- cubic La4Os6O19 [I23]: DFT-r2SCAN number of electrons in occupied 5d states per La atom 1.0, centroid of the occupied La 5d PDOS (E_F = 0) -4.96 eV, number of electrons in occupied 4f states per La atom 0.2, centroid of the occupied La 4f PDOS (E_F = 0) -3.79 eV, number of electrons in occupied 5d states per Os atom 5.5, centroid of the occupied Os 5d PDOS (E_F = 0) -4.88 eV
- tetragonal Au3SnSb2 [I4/mmm]: DFT-r2SCAN shortest Au–Sb bond length 2.74 Å, shortest Au–Sn bond length 2.84 Å